Calculated properties

Q: What does DFT (r2SCAN) give for neutral Vac(B) (site 2 of 2) in B2NbSc [Pmn2_1] (32-atom supercell, referenced to the pure elements)?
A: The defect formation enthalpy ΔHf is 2.93 eV.

Task: estimate the DFT-PBE result for neutral H(i) in CMo2N2Nb [P3m1] (24-atom supercell, referenced to the pure elements).
Answer: defect formation enthalpy ΔHf 0.87 eV

Task: estimate the DFT-PBEsol result for neutral Vac(Al) (site 2 of 3) in ordered In0.25Al0.75N [Cm] (32-atom supercell, referenced to the pure elements).
Answer: defect formation enthalpy ΔHf 8.90 eV

Task: estimate the DFT-PBE result for neutral Vac(Ti) in ordered Zr0.25Ti0.75N [Pm-3m] (32-atom supercell, referenced to the pure elements) (remark: doubtful: it includes the strain energy of another functional's geometry).
Answer: defect formation enthalpy ΔHf 2.94 eV

Q: What does PBE+D3 give for neutral H(i) in fcc Cu (27-atom supercell, referenced to the pure elements) (remark: doubtful: it includes the strain energy of another functional's geometry)?
A: The defect formation enthalpy ΔHf is 0.34 eV.

Task: estimate the SevenNet-l3i5 (machine-learned potential) result for neutral Cu(i) in wurtzite BP (in the phosphorus-rich limit, using a cell of 36 atoms).
Answer: defect formation enthalpy ΔHf 2.23 eV

Q: What does DFT (r2SCAN) give for neutral C(i) in C15 Al2Ca [Fd-3m] (in the aluminum-rich limit, using a cell of 24 atoms)?
A: The defect formation enthalpy ΔHf is 1.45 eV.

Task: estimate the revTPSS result for neutral Cd(i) in ordered Cd0.5Hg0.5S0.5Te0.5 [R3m] (28-atom supercell, referenced to the pure elements) (remark: doubtful: it includes the strain energy of another functional's geometry).
Answer: defect formation enthalpy ΔHf 0.70 eV

Q: What does MACE-MPA-0 (machine-learned potential) give for a neutral H interstitial in GeSi5 [P2/m] (24-atom cell, Si-rich)?
A: The defect formation enthalpy ΔHf is 1.09 eV.

Task: estimate the PET-OMAD-S (machine-learned potential) result for neutral Cu(Li) in Cu2LiP2 [I4/mmm] (25-atom supercell, referenced to the pure elements).
Answer: defect formation enthalpy ΔHf 1.95 eV

Q: What does DFT-PBE give for a neutral Bi vacancy (site 1 of 2) in Na2AgBi3S6 [P-1] (24-atom cell, from the pure elements)?
A: The defect formation enthalpy ΔHf is 2.87 eV.

Task: estimate the DFT-PBEsol result for a neutral Ru vacancy in RuO2 [P42/mnm] (under +1% of biaxial strain in the (001) plane, 24-atom cell, Ru-rich).
Answer: defect formation enthalpy ΔHf 2.75 eV

Q: What does DFT-PBE give for neutral La(i) in hexagonal La2O3 (in the lanthanum-rich limit, using a cell of 30 atoms) (remark: doubtful: it includes the strain energy of another functional's geometry)?
A: The defect formation enthalpy ΔHf is 6.40 eV.

Task: estimate the DFT-PBEsol result for a neutral O vacancy (site 4 of 5) in TaNbO5 [Pm] (28-atom cell, from the pure elements).
Answer: defect formation enthalpy ΔHf 5.84 eV

Q: What does MACE-MPA-0 (machine-learned potential) give for a neutral Nb vacancy in WC-type NbN [P-6m2] (36-atom cell, N-rich)?
A: The defect formation enthalpy ΔHf is 0.30 eV.

Task: estimate the DFT-PBE result for a neutral Zr interstitial in monoclinic ZrO2 [P21/c] (24-atom cell, Zr-rich).
Answer: defect formation enthalpy ΔHf 4.20 eV

Q: What does PET-OMAD-S (machine-learned potential) give for neutral N(i) in θ-NTa [P-6m2] (in the nitrogen-rich limit, using a cell of 36 atoms)?
A: The defect formation enthalpy ΔHf is 3.89 eV.

Q: What does r2SCAN+D3(BJ) give for neutral Vac(As) (site 5 of 5) in As5In6P [Cm] (36-atom supercell, referenced to the pure elements) (remark: doubtful: it includes the strain energy of another functional's geometry)?
A: The defect formation enthalpy ΔHf is 3.03 eV.

Q: What does PBE+D3 give for neutral Vac(As) (site 2 of 3) in ordered InP0.2As0.6Sb0.2 [Cm] (30-atom supercell, referenced to the pure elements) (remark: doubtful: it includes the strain energy of another functional's geometry)?
A: The defect formation enthalpy ΔHf is 2.14 eV.

Task: estimate the DFT (r2SCAN) result for neutral Te(i) in MoReS2Te2 [Imm2] (24-atom supercell, referenced to the pure elements).
Answer: defect formation enthalpy ΔHf 3.99 eV

Task: estimate the DFT-PBE result for neutral In(Li) (next to 4 Ir and 4 Li) in InIrLi2 [F-43m] (32-atom supercell, referenced to the pure elements) (remark: doubtful: it includes the strain energy of another functional's geometry).
Answer: defect formation enthalpy ΔHf -0.03 eV

Q: What does DFT-PBE give for neutral Vac(C) in CCa2Si3 [R32] (24-atom supercell, referenced to the pure elements)?
A: The defect formation enthalpy ΔHf is -0.90 eV.

Q: What does DFT-PBEsol give for neutral Vac(In) in InN4Sc2Y [I-4m2] (32-atom supercell, referenced to the pure elements) (remark: doubtful: it includes the strain energy of another functional's geometry)?
A: The defect formation enthalpy ΔHf is 4.52 eV.

Task: estimate the PET-OMat-S (machine-learned potential) result for neutral Vac(Ge) (site 4 of 4) in ordered Sn0.125Ge0.4375Si0.4375 [C2] (32-atom supercell, referenced to the pure elements).
Answer: defect formation enthalpy ΔHf 2.26 eV